Calculated properties

Compound; Space group; lab value; Functional; Remark; Result
Fm-3m Rh(100) on Fm-3m CaS(100); -; -; r²SCAN+rVV10; this method failed a lab check: work of separation; work of separation 1.59 J/m²
Ta3AlC2; P63/mmc; density 12.2 g/cm³ (theoretical density from lattice parameters); r2SCAN meta-GGA; -; "density 12.45 g/cm³; energy above competing phases -15 meV/atom; cohesive energy 7.77 eV/atom; states at Fermi level 0.07 per eV per atom"